First-principles data

Calculations on rhombohedral Ga2NAs (#160) with DFT (PBEsol) yield a V/N of 16.7 Å³/atom.